When SrTa2Ir2 (No. 139) is calculated with DFT (r2SCAN), the Sr-4d N(E_F) per eV per Sr atom is 0.52, the Ta-5d N(E_F) per eV per Ta atom is 0.66 and the Ir-5d N(E_F) per eV per Ir atom is 0.21.
When Mg2RhIr (No. 8) is calculated with DFT (r2SCAN), the Rh-4d N(E_F) per eV per Rh atom is 0.26 and the Ir-5d N(E_F) per eV per Ir atom is 0.27.